Computed values

Hf2GaC (space group R-3m), (11-20)-oriented surface, slab thickness = 6.5 Å
functional: DFT (r2SCAN)
surface energy σ: 2.5 J m⁻²

SrMgPd4Sn2 (space group R-3m), (11-20)-oriented surface, slab thickness = 6.8 Å
functional: MACE-MPA-0 (machine-learned potential)
surface energy σ: 0.8 J m⁻²

Ca6AuSb2 (space group P-62m), (10-10)-oriented surface, slab thickness = 7.1 Å
functional: DFT-PBEsol
surface energy σ: 0.6 J m⁻²

RbCaBrI2 (space group P21/m), (010)-oriented surface, slab thickness = 4.6 Å
functional: GAM
remark: doubtful: it includes the strain energy of another functional's geometry
surface energy σ: 0.1 J m⁻²

indium(III) telluride (In2Te3) (space group R-3c), (0001)-oriented surface, slab thickness = 6.7 Å
functional: r2SCAN+D3(BJ)
remark: doubtful: it includes the strain energy of another functional's geometry
surface energy σ: 0.2 J m⁻²

Y5RhAu4 (space group P4/mmm), (101)-oriented surface, slab thickness = 10.3 Å
functional: vdW-DF
remark: doubtful: it includes the strain energy of another functional's geometry
surface energy σ: 1.4 J m⁻²

Sc2HfIn (space group P4/mmm), (110)-oriented surface, slab thickness = 9.2 Å
functional: r2SCAN+SOC
surface energy σ: 1.3 J m⁻²

Y6SbTe3S2 (space group C2/m), (010)-oriented surface, slab thickness = 6.2 Å
functional: hybrid DFT (HSE06)
remark: doubtful: it includes the strain energy of another functional's geometry
surface energy σ: 0.9 J m⁻²

PdF3 (space group P321), (10-10) surface, 15.6 Å film
functional: hybrid DFT (HSE06)
remark: doubtful: it includes the strain energy of another functional's geometry
surface energy σ: 0.2 J m⁻²

BeCdHgS3 (space group P3m1), (11-20)-oriented surface, slab thickness = 7.8 Å
functional: DFT (LDA)
remark: doubtful: it includes the strain energy of another functional's geometry
surface energy σ: 0.3 J m⁻²

RaAs2O6 (space group P-31m), (10-11)-oriented surface, slab thickness = 3.5 Å
functional: BEEF-vdW
remark: doubtful: it includes the strain energy of another functional's geometry
surface energy σ: 0.3 J m⁻²

CaAg2Se2 (space group P-3m1), (11-20) surface, 6.4 Å film
functional: DFT (LDA)
remark: doubtful: it includes the strain energy of another functional's geometry
surface energy σ: 0.7 J m⁻²